First-principles data

[r2SCAN, of the electrons alone, at long wavelengths] β-LiAsSe2: birefringence magnitude = 0.891, RI = 3.340
[HSE06, of the electrons alone, at long wavelengths] BiTaO4 (P-1): birefringence magnitude = 0.103, RI = 2.261